Simulation summary

RPBE at r2SCAN's lattice predicts that C on O's site next to Sr on Hf's site in HfZrO4 (Pc) (polar orthorhombic phase, Hf and Zr in alternate (001) planes, charge -1, at a 3-fold site of O, C1 symmetry) has a bond length r(C–O) in the defect centre of 1.474 angstrom.